First-principles data

When a gain peak (mostly the O-H stretch of hydrogen-bonded OH bonded to Si; the higher in wavenumber of 2 such) in the infrared difference spectrum (after less before, reacting groups only, field normal to the surface, 20 cm-1 line width) of the step Hf-O-H* + ZnEt2 → Hf-O-ZnEt* + C2H6 (earlier: HfCl4 binds at O-H and loses Cl as HCl, then H2O replaces the grafted group's Cl with OH, releasing HCl (three times)) on α-cristobalite SiO2(101) surface with 4.9 single silanol groups per nm² (1.6 nm² cell) is calculated with r²SCAN+rVV10 (remark: such values missed their lab check in r2SCAN+rVV10; the product may have lower forms), the harmonic wavenumber is 3493 cm-1.
We ran PBEsol on the band of the skeletal bend at C bonded to two C and O (mixed with the skeletal bend at Ir bonded to four O and Si; the 4th highest in wavenumber of 4 such; 2 modes per cell) at the reacting site after the step Si-H* + Ir(acac)3 → Si-Ir(acac)2* + Hacac on H–Si(100)(2×1) with one Si–H bond per dimer atom (1.2 nm² cell) (remark: the product may have lower forms) and found that its harmonic wavenumber (intensity-weighted mean) is 423 cm-1.
When the band of the bend of OH bonded to Ga and In (mixed with the bend of OH bonded to two Zn; the 3rd highest in wavenumber of 4 such; one mode per cell) at the reacting site before the step O-H* + O-WF5* → (O)2WF4* + HF (earlier: WF6 binds at O-H and loses F as HF) on amorphous InGaZnO4 with 6.9 OH per nm² (1.2 nm² cell) is calculated with rev-vdW-DF2 (remark: such values missed their lab check in r2SCAN+rVV10; one small patch, and a learned potential made the glass), the harmonic wavenumber is 856 cm-1.
When Mg on Si's site next to Si on N's site in beta-Si3N4 (P63/m) (charge -1, C1 symmetry, local vibrational mode: the 4th highest of 6, mostly of atoms other than the defect's Mg, in a phonon gap) is calculated with r2SCAN (remark: its lab check passed, but had no case like this; the structure may be metastable in r2SCAN), the harmonic wavenumber is 828 cm-1, the harmonic wavenumber (²⁶Mg in place of ²⁴Mg at the defect's Mg) is 827 cm-1 and the harmonic wavenumber (¹⁵N in place of ¹⁴N at an N 1.92 Å from the defect's Mg) is 816 cm-1.
When the band of the C-H stretch of CH bonded to two C and Co (5 modes per cell) at the reacting site after the step CoCp(CO)2 → Co(C5H5)(CO)* + CO* on clean Rh(111) surface (1.0 nm² cell) is calculated with r²SCAN+rVV10 (remark: such values missed their lab check in r2SCAN+rVV10; the product may have lower forms), the harmonic wavenumber (intensity-weighted mean) is 3225 cm-1, the anharmonic wavenumber (Morse estimate) is 3099 cm-1 and the harmonic wavenumber with D in place of H is 2393 cm-1.
When the band of the Zr-O stretch of OH bonded to Hf and Zr (one mode per cell) at the reacting site after the step O-HfCl3* + H2O → O-HfCl2(OH)* + HCl (earlier: HfCl4 binds at O-H and loses Cl as HCl) on hydroxylated m-ZrO2(-111) surface at a bridging OH coverage of 4.5 nm⁻² (1.3 nm² cell) is calculated with r²SCAN+rVV10 (remark: such values missed their lab check in r2SCAN+rVV10; the product may have lower forms; less sure, as it couples to atoms that were held), the harmonic wavenumber is 406 cm-1 and the harmonic wavenumber with D in place of H is 374 cm-1.
When the band of the bend of OH bonded to two Hf (the highest in wavenumber of 4 such; one mode per cell) at the reacting site after the step O-H* + HfCl4 → O-HfCl3* + HCl on a-HfO2 with 6.7 surface OH sites per nm² (1.2 nm² cell) is calculated with rev-vdW-DF2 (remark: such values missed their lab check in r2SCAN+rVV10; one small patch, and a learned potential made the glass; the product may have lower forms), the harmonic wavenumber is 861 cm-1.
When a complex of Ga-site Mn and Ga-site B in GaN (gallium nitride) (charge +2, Cs symmetry, local vibrational mode: the 5th highest of 8 found about its light atoms, mostly of atoms other than the defect's B, in a phonon gap) is calculated with r2SCAN (remark: its lab check passed, but had no case like this), the harmonic wavenumber is 500 cm-1 and the harmonic wavenumber (¹⁵N in place of ¹⁴N at an N 1.53 Å from the defect's B) is 492 cm-1.